Calculated properties

monoclinic hafnium oxide, W$_{Hf}$–Va$_{O}$ complex, charge +2, spin 1, on the O site with 3 Hf at a mean 2.08 Å, about C1 symmetry, nucleus: O with 1 W at 2.02 Å and 3 Hf at 2.19 to 2.32 Å, 2.02 Å from the atom with the most spin by r2SCAN on HSE06 geometries (remark: in a test radical the isotropic part was over 25% off the all-electron value) => isotropic ¹⁷O HFCC -7.86 MHz, anisotropic ¹⁷O hyperfine coupling constant b (A∥ = a + 2b) 2.69 MHz